Simulation summary

Calculations on slip by 1/3[1-100] on (0001) in SiC (P63mc) (6H polytype, in the glide set, with 2×10²⁰ free holes per cm³) with r²SCAN (remark: not checked against measurements) yield a unstable stacking fault energy (relaxed only along the normal) of 2915 mJ/m², a fraction of the slip at the energy's maximum (relaxed only along the normal) of 0.5, a greatest restoring stress (relaxed only along the normal) of 51.54 GPa and a fault energy after the whole slip (relaxed only along the normal) of 2.0 mJ/m².